Computed values

| Compound | Symmetry | Theory | Result |
|---|---|---|---|
| BiZnCoO5 | #14 | r2SCAN+U | mean Bader effective charge QB of Bi 2.56 e; mean Bader effective charge QB of Zn 1.39 e; mean Bader effective charge QB of Co 1.71 e; mean Bader effective charge QB of O -1.13 e |
| Y6AlS4 | #63 | DFT-r2SCAN | mean Bader effective charge QB of Y 1.55 e; mean Bader effective charge QB of Al -2.20 e; mean Bader effective charge QB of S -1.72 e |
| ordered Zr3In0.75Ga0.25 | #123 | DFT-r2SCAN | mean Bader effective charge QB of Zr 0.50 e; mean Bader effective charge QB of In -1.49 e; mean Bader effective charge QB of Ga -1.55 e |
| MgIn5 | P4/mmm | DFT-r2SCAN | mean Bader effective charge QB of Mg 1.37 e; mean Bader effective charge QB of In -0.27 e |